Within LAK, tetragonal Mg₇V (I4/mmm) (+2.4% biaxial strain in the (110) plane, other dimensions held) is found to have an electronic density of states near the Fermi level (within about 0.4 eV) of 0.454 states/eV per atom and a highest spin moment of any atom of 2.815 μB.
Within GFN1-xTB (tight binding), monoclinic Ge₈Si₇C (Cm) (at 4 GPa) is found to have an electronic density of states near the Fermi level (within about 0.4 eV) of 0.094 states/eV per atom.
Ti3V3Al2C4 (P-3m1) was studied in DFT-PBEsol, where its electronic density of states near the Fermi level (within about 0.4 eV) equals 0.391 states/eV per atom.
Within DFT-r2SCAN, HgBa2Ca2Cu3O8 (P4/mmm) (+2.4% uniaxial strain along [100]) (remark: doubtful) is found to have an electronic density of states near the Fermi level (within about 0.4 eV) of 0.144 states/eV per atom.
Within DFT (LDA), cubic AgInCr₄Se₈ (F4̄3m) (-2.25% biaxial strain in the (111) plane) is found to have an electronic density of states near the Fermi level (within about 0.4 eV) of 0.147 states/eV per atom, a spin polarization near E_F of 53.59 % and a highest spin moment of any atom of 3.286 μB.
trigonal TiNb₂Mo₃N₆ (P3m1) (+2.25% shear strain between [11-20] and [1-100]) was studied in DFT-PBE, where its electronic density of states near the Fermi level (within about 0.4 eV) equals 0.430 states/eV per atom.
monoclinic LiFeS₂ (C2/m) was studied in DFT-PBE (remark: doubtful), where its electronic density of states near the Fermi level (within about 0.4 eV) equals 0.711 states/eV per atom.
Within DFT-PBEsol, Bi-I (remark: doubtful) is found to have an electronic density of states near the Fermi level (within about 0.4 eV) of 0.192 states/eV per atom.
Within DFT-PBEsol, hexagonal Ti₃W₂Si₃ (P6₃/mcm) is found to have an electronic density of states near the Fermi level (within about 0.4 eV) of 0.676 states/eV per atom.
GeSe2 (Pa-3) was studied in DFT-r2SCAN, where its electronic density of states near the Fermi level (within about 0.4 eV) equals 0.127 states/eV per atom.
Within DFT-PBE, cubic MgCr₄O₈ (F4̄3m) (+1% biaxial strain in the (001) plane) is found to have an electronic density of states near the Fermi level (within about 0.4 eV) of 0.507 states/eV per atom, a spin polarization near E_F of 99.95 %, a highest spin moment of any atom of 2.087 μB, an E_strain of 1.262 meV per atom and an average in-plane normal stress (+ tensile, − compressive) of 1.835 GPa.
Within DFT-PBE, tetragonal CrRe₂O₉ (P4/mmm) is found to have an electronic density of states near the Fermi level (within about 0.4 eV) of 0.234 states/eV per atom.
trigonal SbB₅N₆ (P3m1) was studied in DFT (LDA), where its electronic density of states near the Fermi level (within about 0.4 eV) equals 0.059 states/eV per atom.
orthorhombic Ag₁₂Sn₃Sb (Pmm2) (-0.8% uniaxial strain along [001]) was studied in DFT-r2SCAN, where its electronic density of states near the Fermi level (within about 0.4 eV) equals 0.248 states/eV per atom, its E_strain equals 0.276 meV per atom and its uniaxial stress (+ tensile, − compressive) equals -0.544 GPa.
Within WC, Ag3Cu3Sn2 (Pm) (+1.6% uniaxial strain along [001]) is found to have an electronic density of states near the Fermi level (within about 0.4 eV) of 0.262 states/eV per atom.
Within PW91, tetragonal MoAl₂ (I4₁/amd) (remark: doubtful: the average over energy may be far from the value at the Fermi level itself, and can even change the other way) is found to have an electronic density of states near the Fermi level (within about 0.4 eV) of 0.787 states/eV per atom.
hexagonal LaMn₂Li₃ (P6/mmm) (-1.2% uniaxial strain along [1-100]) was studied in PW91, where its electronic density of states near the Fermi level (within about 0.4 eV) equals 0.743 states/eV per atom and its highest spin moment of any atom equals 3.514 μB.
Within WC, TaMn2 (P63/mmc) (+1.6% biaxial strain in the (0001) plane, other dimensions held) is found to have an electronic density of states near the Fermi level (within about 0.4 eV) of 1.462 states/eV per atom.
CrWB4 (P-6m2) was studied in DFT-PBE, where its electronic density of states near the Fermi level (within about 0.4 eV) equals 0.360 states/eV per atom.
Within GFN1-xTB (tight binding), orthorhombic Mo₃ReS₈ (Pmm2) (-1.5% biaxial strain in the (010) plane) (remark: doubtful: it relaxed to a cell whose proportions differ from the given one's by over 8%) is found to have an electronic density of states near the Fermi level (within about 0.4 eV) of 0.228 states/eV per atom, an E_strain of 4.612 meV per atom and an average in-plane normal stress (+ tensile, − compressive) of -2.762 GPa.
Within DFT-PBE, Li4CSe6O (P31m) (on the lattice of Li4CS6O) (remark: doubtful) is found to have an electronic density of states near the Fermi level (within about 0.4 eV) of 0.287 states/eV per atom.
Within PW91, tetragonal La₃Ta₂N₃O₄ (I4̄m2) (-2.25% uniaxial strain along [110], other dimensions held) is found to have an electronic density of states near the Fermi level (within about 0.4 eV) of 0.255 states/eV per atom.
trigonal ZrSi₅C₅Sn (P3m1) was studied in TPSS, where its electronic density of states near the Fermi level (within about 0.4 eV) equals 0.207 states/eV per atom.
Within WC, SnSi3 (P3m1) (at 1.5 GPa) is found to have an electronic density of states near the Fermi level (within about 0.4 eV) of 0.164 states/eV per atom.